{"compound": "BaO3", "space_group": "Aea2", "system": "(1 0 0) surface plane", "method": "r2SCAN meta-GGA", "surface formation energy [J m-2]": 0.44}
{"compound": "TaMoO4", "space_group": "Cmmm", "method": "r2SCAN meta-GGA", "net magnetic moment μ [μ_B/atom]": 0.00}
{"compound": "Ba(BrO3)2·H2O", "space_group": "C2/c", "method": "r2SCAN meta-GGA", "atomic volume [A^3/atom]": 14.4}
{"compound": "Rb2HfF6", "space_group": "P-3m1", "method": "derived from r2SCAN and from the RPA on formation and cohesion (on r2SCAN's orbitals)", "RPA formation energy minus that of the density functional [eV/atom]": 0.081}
{"compound": "LiNi3AlO5", "space_group": "C2/m", "method": "UppASD on a fit to orders in HSE06", "T_N used for spin dynamics [K]": 349, "frequency of the highest-energy spin-wave excitations at 300 K [THz]": 18.5, "spectral width of the highest-frequency magnon peak at 300 K [THz]": 3.6}
{"compound": "Pr3Co3Ga", "space_group": "Cmcm", "system": "double counting: fixed, bands: r2scan, kelvin: 600", "method": "r2SCAN+DMFT at 600 K with a fixed double counting, paramagnetic", "remark": "4f levels left out; 4f moments left out", "paramagnetic DMFT band gap [eV]": 0.0, "mass enhancement m*/m from DFT+DMFT": 1.31, "largest unscreened (instantaneous) local moment along one axis within DMFT [μ_B]": 1.43}
{"compound": "Mn5RhAs3", "space_group": "Amm2", "method": "r2SCAN meta-GGA", "net magnetic moment μ [μ_B/atom]": 0.58}
{"compound": "Cu3Hf3S8", "space_group": "R-3m", "method": "r2SCAN+rVV10", "mean discharge potential against lithium with a lower cut-off of 0.05 V [V]": 1.23, "capacity for lithium uptake on discharge to 0.05 V [mAh/g]": 436, "volume change on Li uptake down to 0.05 V [%]": 72}
{"compound": "AgCdVO4", "space_group": "Cmcm", "method": "r2SCAN meta-GGA", "net magnetic moment μ [μ_B/atom]": 0.00}
{"compound": "RaBi2Mo4O16", "space_group": "C2/c", "method": "HSE06 hybrid DFT", "calculated bandgap energy [eV]": 3.93}
{"compound": "BaPd2Sb2", "space_group": "P4/nmm", "system": "(1 0 1) surface plane", "method": "r2SCAN meta-GGA", "surface formation energy [J m-2]": 0.72}
{"compound": "Zr2Nb2C3", "space_group": "C2/m", "method": "PBEsol+DMFT at 600 K with a fixed double counting, paramagnetic", "paramagnetic DMFT band gap [eV]": 0.0, "mass enhancement m*/m from DFT+DMFT": 1.05, "DMFT electronic specific heat coefficient per formula unit [mJ/(mol K²)]": 5.6, "largest unscreened (instantaneous) local moment along one axis within DMFT [μ_B]": 1.67, "largest long-time local moment (z component, paramagnetic DMFT) [μ_B]": 0.08}
{"compound": "Ca6ZrO8", "space_group": "Fm-3m", "method": "r2SCAN+rVV10", "atomic volume [A^3/atom]": 14.3}
{"compound": "half-Heusler MgPtSb", "method": "the relaxation of a second structure type (r2SCAN)", "calculated Kohn–Sham gap of the PbFCl-type polymorph relative to the original structure [eV]": 0.00, "volume change on transformation to the PbFCl-type structure [%]": -0.60}
{"compound": "K4CdAs2", "space_group": "R-3m", "method": "r2SCAN+rVV10", "ΔH_f [eV/atom]": -0.53}
{"compound": "TlBa2CuHgO5", "space_group": "I4mm", "method": "r2SCAN meta-GGA", "ΔH_f [eV/atom]": -1.55}